crystal & system & method & net magnetic moment of the simulation cell (spin only) [Bohr magnetons] & maximum local spin moment [Bohr magnetons] \\
\hline
ferroelectric LiTaO$_3$ & titanium incorporated on the tantalum sublattice, sublattice concentration 1/8 & PBEsol & 0.999 & 0.109 \\